{"compound": "gamma-ZrH", "space_group": "P42/mmc", "method": "r2SCAN meta-GGA", "density of states within about 0.4 eV of the Fermi energy [states/eV per atom]": 0.495}
{"compound": "triclinic Ge2SbS3", "space_group": "P-1", "system": "Se_Sb center, substitution level 1/6", "method": "rVV10", "density of states within about 0.4 eV of the Fermi energy [states/eV per atom]": 0.194}
{"compound": "triclinic In4Ga2N5As", "space_group": "P1", "system": "Ga_i[0] center, simulation box of 24 atoms", "method": "r2SCAN meta-GGA", "remark": "doubtful: a label or description may not fit the structure that was computed", "density of states within about 0.4 eV of the Fermi energy [states/eV per atom]": 0.145}
{"compound": "monoclinic ordered Zr0.5Ti0.5Se2", "space_group": "P2/m", "system": "Ca_Ti center, substitution level 1/4", "method": "rVV10", "density of states within about 0.4 eV of the Fermi energy [states/eV per atom]": 0.338}
{"compound": "tetragonal Ba2SrIn", "space_group": "P4mm", "system": "Cs_Ba center (12-fold site), substitution level 1/16", "method": "GGA-PBEsol", "density of states within about 0.4 eV of the Fermi energy [states/eV per atom]": 1.171}
{"compound": "L12-ordered Au3Cu", "system": "Ga_Cu center, 25% Ga-doped", "method": "r2SCAN meta-GGA", "density of states within about 0.4 eV of the Fermi energy [states/eV per atom]": 0.303}
{"compound": "Sc2Pd5Al", "space_group": "Pbam", "system": "neutral Pd vacancy (next to 2 Al, 6 Pd and 4 Sc), 32-atom cell", "method": "HSEsol", "density of states within about 0.4 eV of the Fermi energy [states/eV per atom]": 0.376}
{"compound": "monoclinic Ir5Au", "space_group": "P2/m", "method": "TPSS", "density of states within about 0.4 eV of the Fermi energy [states/eV per atom]": 1.231}